{"compound": "MgRuAs", "space_group": "P-62m", "system": "neutral As vacancy (next to 3 Mg and 6 Ru), 54-atom cell, from the pure elements", "method": "SevenNet-l3i5 (machine-learned potential)", "ΔE_f [eV]": 2.02}
{"compound": "Ti₃Ta₅C₈", "space_group": "R3m", "method": "r2SCAN meta-GGA", "DOS near E_F (about ±0.4 eV) [states/eV per atom]": 0.277}